BeCd<sub>6</sub>S<sub>7</sub> (#146) / GLLB-SC / hole effective mass (harmonic mean over directions) 0.440 m0
TiSn<sub>3</sub>S<sub>4</sub>Se<sub>4</sub> (#6), uniaxially strained by +1.5% along [010] / HSE06 / calculated band gap E<sub>g</sub> 0.42 eV